Q: What does LDA give for polar orthorhombic Hf$_{0.5}$Zr$_{0.5}$O$_2$ with Si substituting for 9.38% of the cations (cell and ions relaxed to zero stress, single Zr$_{15}$Hf$_{14}$Si$_3$O$_{64}$ SQS cell)?
A: The average low-frequency dielectric constant at constant strain is 25.6, the static relative permittivity ε$_r$ along the long axis a at constant strain is 20.6, the ε$_{22}$^S (static) is 26.9 and the static dielectric constant along the polar c axis at fixed strain is 29.2.

Q: What does GGA-PBEsol give for polar orthorhombic (Pca21) Hf0.5Zr0.5O2 with Sr on 3.12% of the cation sites and compensating vacancies on 1.56% of the O sites ((001) film at +1% biaxial strain, one quasi-random Zr16Hf15SrO63 cell) (remark: not checked against measurements)?
A: The average low-frequency dielectric constant at constant strain is 25.6, the ε$_⊥$ (static, normal to the film plane, fixed strain) is 26.5, the mean optical dielectric constant is 5.26, the static relative permittivity ε$_r$ along the long axis a at constant strain is 22.4, the ε$_{22}$^S (static) is 28.1 and the static dielectric constant along the polar c axis at fixed strain is 26.5.

Task: estimate the GGA-PBEsol result for tetragonal (P42/nmc) Hf0.25Zr0.75O2 with Ce on 6.25% of the cation sites (stress-free, one quasi-random Zr23Hf7Ce2O64 cell) (remark: the same calculation in r2SCAN+rVV10 missed its lab check).
Answer: average low-frequency dielectric constant at constant strain 54.4, lowest principal low-frequency permittivity at constant strain, electronic plus ionic 21.0, middle principal static relative permittivity at fixed strain 68.9 and highest principal static k value at fixed strain 73.2

Task: estimate the r2SCAN+rVV10 result for P21/c HfO$_2$ with 6.25% of the cations replaced by Y and 6.25% by Ta (polar-phase (001) in-plane lattice, ε$_∥$ = -2%, this phase in its lowest-energy epitaxial orientation, single quasirandom Hf$_{28}$Y$_2$Ta$_2$O$_{64}$ supercell) (remark: not checked against measurements).
Answer: average low-frequency dielectric constant at constant strain 17.0, zero-frequency out-of-plane permittivity, strain-clamped, with the long axis along the film normal and an in-plane twofold axis 14.6, mean optical dielectric constant 4.64, lowest principal low-frequency permittivity at constant strain, electronic plus ionic 14.2, middle principal static relative permittivity at fixed strain 18.0 and highest principal static k value at fixed strain 18.8

Task: estimate the r2SCAN+rVV10 result for Hf$_{0.5}$Zr$_{0.5}$O$_2$:Eu (6.25 cat%) in the monoclinic P21/c phase with compensating V_O on 1.56% of sites (cell and ions relaxed to zero stress, single Hf$_{15}$Zr$_{15}$Eu$_2$O$_{63}$ SQS cell).
Answer: average low-frequency dielectric constant at constant strain 18.4, lowest principal low-frequency permittivity at constant strain, electronic plus ionic 15.3, middle principal static relative permittivity at fixed strain 19.2 and highest principal static k value at fixed strain 20.6

Q: What does r2SCAN+rVV10 with PBEsol's Born charges and ε∞ give for a (001) TiO$_2$/GeO$_2$ SL (anatase) (2 and 2 cation planes in turn, stress-free, space group P21/m, the ideal anatase cell's axes a ≤ b, single domain at 0 K and fixed strain) (remark: this method missed its lab check)?
A: The mean zero-frequency dielectric permittivity ε(0) is 19.9, the out-of-plane static relative permittivity is 12.8, the static dielectric constant ε$_0$ in the a direction is 19.9, the total (electronic + ionic) dielectric constant along b is 27.0 and the static permittivity parallel to the c axis is 12.8.

Q: What does r²SCAN give for polar orthorhombic (Pca21) ZrO2 with Sc on 6.25% of the cation sites and compensating vacancies on 1.56% of the O sites ((001) film at +2% biaxial strain, one quasi-random Zr30Sc2O63 cell) (remark: not checked against measurements)?
A: The average low-frequency dielectric constant at constant strain is 28.2, the ε$_⊥$ (static, normal to the film plane, fixed strain) is 30.1, the mean optical dielectric constant is 4.96, the static relative permittivity ε$_r$ along the long axis a at constant strain is 22.5, the ε$_{22}$^S (static) is 32.0 and the static dielectric constant along the polar c axis at fixed strain is 30.1.

Task: estimate the LDA result for polar orthorhombic (Pca21) ZrO2 with Al on 3.12% of the cation sites, Ga on 3.12% of the cation sites and compensating vacancies on 1.56% of the O sites (stress-free, one quasi-random Zr30AlGaO63 cell).
Answer: average low-frequency dielectric constant at constant strain 28.8, static relative permittivity ε$_r$ along the long axis a at constant strain 21.8, ε$_{22}$^S (static) 27.6 and static dielectric constant along the polar c axis at fixed strain 37.0

Q: What does GGA-PBEsol give for oxygen-deficient tetragonal ZrO$_2$ (P42/nmc), 4.69% of O sites vacant with no charge compensation (Zr$_{32}$O$_{61}$ supercell, cell shape and volume relaxed to zero stress) (remark: the same calculation in r2SCAN+rVV10 missed its lab check)?
A: The average low-frequency dielectric constant at constant strain is 50.3, the lowest principal low-frequency permittivity at constant strain, electronic plus ionic is 20.4, the middle principal static relative permittivity at fixed strain is 63.3 and the highest principal static k value at fixed strain is 67.3.

Q: What does r2SCAN+rVV10 give for P21/c-phase Hf$_{0.5}$Zr$_{0.5}$O$_2$ with 12.5% of cation sites Al, 6.25% of cation sites Ce and 3.12% of O sites vacant to compensate charge (cell and ions relaxed to zero stress, single Hf$_{13}$Zr$_{13}$Al$_4$Ce$_2$O$_{62}$ SQS cell)?
A: The average low-frequency dielectric constant at constant strain is 19.3, the lowest principal low-frequency permittivity at constant strain, electronic plus ionic is 16.5, the middle principal static relative permittivity at fixed strain is 19.5 and the highest principal static k value at fixed strain is 21.8.

Task: estimate the r2SCAN+rVV10 result for the tetragonal P42/nmc phase of Hf$_{0.5}$Zr$_{0.5}$O$_2$ with Al (3.12% of cation sites) and Y (3.12% of cation sites), charge-balanced by vacancies on 1.56% of the O sublattice (cell and ions relaxed to zero stress, single Hf$_{15}$Zr$_{15}$AlYO$_{63}$ SQS cell) (remark: this method missed its lab check; the tetragonal cell is distorted, and is tetragonal only on average).
Answer: average low-frequency dielectric constant at constant strain 42.7, lowest principal low-frequency permittivity at constant strain, electronic plus ionic 19.2, middle principal static relative permittivity at fixed strain 40.4 and highest principal static k value at fixed strain 68.4

Task: estimate the r²SCAN result for P21/c ZrO$_2$ with 3.12% of the cations replaced by Ca and 3.12% by Mo (cell and ions relaxed to zero stress, single Zr$_{30}$CaMoO$_{64}$ SQS cell).
Answer: average low-frequency dielectric constant at constant strain 20.9, lowest principal low-frequency permittivity at constant strain, electronic plus ionic 16.9, middle principal static relative permittivity at fixed strain 22.0 and highest principal static k value at fixed strain 23.8

Task: estimate the GGA-PBEsol result for a rutile TiO$_2$/ZrO$_2$ (001) superlattice (1 and 1 cation planes in turn, stress-free, space group Cmc21, the ideal rutile cell's axes a ≤ b, single domain at 0 K and fixed strain) (remark: the same calculation in r2SCAN+rVV10 missed its lab check; the cell is polar, so this may be a frozen ferroelectric's response; undoped rutile TiO2 comes out much too soft).
Answer: mean zero-frequency dielectric permittivity ε(0) 42.3, out-of-plane static relative permittivity 42.5, static dielectric constant ε$_0$ in the a direction 42.2, total (electronic + ionic) dielectric constant along b 42.2 and static permittivity parallel to the c axis 42.5

Q: What does GGA-PBEsol give for TiO$_2$ in the rutile structure with Ca on 2 of the Ti sites and vacancies on 2 of the O sites in 8 formula units (lowest arrangement found, stress-free, space group Amm2, the ideal rutile cell's axes a ≤ b, single domain at 0 K and fixed strain) (remark: the same calculation in r2SCAN+rVV10 missed its lab check; the rutile cell is probably only metastable; the rutile cell is partly reconstructed; its symmetry isn't settled; undoped rutile TiO2 comes out much too soft)?
A: The mean zero-frequency dielectric permittivity ε(0) is 23.5, the static dielectric constant ε$_0$ in the a direction is 20.2, the total (electronic + ionic) dielectric constant along b is 20.2 and the static permittivity parallel to the c axis is 30.0.

Task: estimate the LDA result for polar orthorhombic ZrO$_2$ whose cation sites are 3.12% La and 3.12% Al, with 1.56% of the O sites vacant to compensate (cell and ions relaxed to zero stress, single Zr$_{30}$LaAlO$_{63}$ SQS cell).
Answer: average low-frequency dielectric constant at constant strain 24.8, static relative permittivity ε$_r$ along the long axis a at constant strain 21.9, ε$_{22}$^S (static) 25.8 and static dielectric constant along the polar c axis at fixed strain 26.7

Q: What does LDA give for HfO$_2$:Sr (9.38 cat%) in the monoclinic P21/c phase with compensating V_O on 4.69% of sites (cell and ions relaxed to zero stress, single Hf$_{29}$Sr$_3$O$_{61}$ SQS cell)?
A: The average low-frequency dielectric constant at constant strain is 17.2, the lowest principal low-frequency permittivity at constant strain, electronic plus ionic is 14.9, the middle principal static relative permittivity at fixed strain is 17.8 and the highest principal static k value at fixed strain is 18.9.